(100) Te₂Se₄ surface (space group P-1, No. 2) by r²SCAN+rVV10 → γ_surf 0.21 J m⁻²